Calculated properties

crystal; case; functional; remark; stable charge with the Fermi level at the VBM of amorphous La2O3 [e]; stable charge with the Fermi level at the CBM of amorphous La2O3 [e]
interstitial H near the interface of amorphous La2O3 on amorphous SiO2; 3.5 Å into the amorphous SiO2 from interface 2, bonded to 1 O at charge +1, bonded to 1 Si at charge -1; TASK; "one site in one model; shallow levels aren't counted; includes a wider rearrangement of the stack; its depth differs with its charge"; 1; -1